First-principles data

When an isolated Co adatom on H-passivated Si(111) with one H per top-layer Si atom is calculated with r2SCAN+rVV10, the nearest H neighbor distance in the transition-state geometry of the most favorable hop is 1.67 Å, the saddle-point height over the outermost atom of the clean surface, lowest-energy hopping path is -0.70 Å and the adatom spin moment magnitude (Hirshfeld) at the lowest-barrier hopping saddle point is 1.06 μ_B. We ran r2SCAN+rVV10 on a single Ir adatom on 4H-SiC(0001), with one H on each top Si atom and found that its nearest H neighbor distance in the transition-state geometry of the most favorable hop is 1.59 Å, its saddle-point height over the outermost atom of the clean surface, lowest-energy hopping path is 0.52 Å, its Bader charge at the saddle point for the most favorable hop is -0.49 e and its adatom spin moment magnitude (Hirshfeld) at the lowest-barrier hopping saddle point is 0.88 μ_B. When isolated Cu_ad on H:Ge(100)-(2×1) (one Ge–H bond per dimer atom) is calculated with r2SCAN+rVV10, the nearest H neighbor distance in the transition-state geometry of the most favorable hop is 2.13 Å, the saddle-point height over the outermost atom of the clean surface, lowest-energy hopping path is -1.88 Å, the Bader charge at the saddle point for the most favorable hop is 0.16 e and the adatom spin moment magnitude (Hirshfeld) at the lowest-barrier hopping saddle point is 0.18 μ_B. When a single Mo adatom on diamond(111), with one H on each top C atom is calculated with r2SCAN+rVV10 (remark: the adatom is metastable, as it's lower once it enters or rearranges the surface; it has partly or wholly broken a bond of the surface), the shortest distance to an H atom at the most stable adsorption site is 1.73 Å, the adsorption height at the most stable site, measured from the clean surface's topmost atom is 1.04 Å, the atoms-in-molecules (AIM) charge at the lowest-energy site is 0.78 e and the absolute value of the Hirshfeld-projected spin moment on the adatom, most stable site is 3.70 μ_B.